Within r²SCAN, an O atom (bonded to 3 In; to 4 In without the defect; 2.97 Å from the defect) at interstitial H (charge -1; as a hydroxyl; nearest metals In at 2.7 Å, In at 2.7 Å, In at 2.9 Å, In at 3.3 Å and In at 3.3 Å) in amorphous In-Zn oxide (In:Zn = 5:1) (remark: not checked against measurements; a learned potential made the glass; metals trap two of the electrons, and in HSE06 such forms are almost never as stable as charge +1; includes a lasting rearrangement of the glass; without the cell's charged background, about 0.2 eV higher per unit of positive charge; with the core hole its sign may differ) is found to have an O 1s binding energy shift without final-state effects, relative to the O average in the defect-free film of -0.28 eV and an initial-state O 1s core-level shift (CLS) from the same atom's binding energy in the pristine structure of 0.02 eV. Within r²SCAN+rVV10, magnesium cluster (n = 4) on a bare ZrN(100) substrate (minimum-energy configuration found, non-reacted with the surface) (remark: this method missed its lab check; the program warned about an electronic state) is found to have a detachment energy of one atom to an isolated adatom of 0.87 eV. Within GGA-PBEsol, the band of the torsion of NH2 bonded to Si (mixed with the wag of NH2 bonded to Si; one mode per cell) at the reacting site after the step N-H* + HfCl4 → N-HfCl3* + HCl on a-Si3N4 surface (4.3 NH2 nm⁻², 4.3 NH nm⁻²) (A_cell = 1.2 nm²) (remark: not checked against measurements; one small patch, and a learned potential made the glass; the product may have lower forms; less sure, as it couples to atoms that were held) is found to have a surface-normal component of the infrared intensity per cell of 0.6 km/mol. The zinc-lithium pair (Zn(Si)–Li(i)) in Si (defect charge 0, pseudo-C_3v configuration) was studied in RPBE at r²SCAN's lattice, where its bond length r(Li–Zn) at the defect centre (64-site cell, one-point Brillouin-zone sampling) equals 2.384 Å.